Calculated properties

With HSE06, we obtain for hexagonal TiPr3Sb5 (space group P63/mcm) (remark: 4f levels left out) a theoretical band gap of 0.0 eV.